Computed values

O vacancy with two H inside, in amorphous InZnO (cation ratio In:Zn = 2:1) / HSE (remark: a learned potential made the glass; not checked against measurements; in r2SCAN it would probably ionise first at some sites) / standard deviation of the easiest single hop's barrier height over sites, for H hopping from metal to metal in charge state 0: 0.50 eV
H_i defect in amorphous In-Ga-Zn oxide, cation ratio In:Ga:Zn = 2:1:3 / HSE (remark: a learned potential made the glass; not checked against measurements; in r2SCAN it would probably ionise first at some sites) / standard deviation of the easiest single hop's barrier height over sites, for H hopping from metal to metal in charge state -1: 0.27 eV